{"formula": "ZnSnF4", "sg": "C2/c", "xc": "r2SCAN meta-GGA", "mass density [g/cm^3]": 5.40, "cohesive energy [eV per atom]": 3.85}
{"formula": "Cs2Ge2SiO7(100) surface", "sg": "Pmn2_1, #31", "xc": "r2SCAN+rVV10", "surface formation energy [J m-2]": 0.51}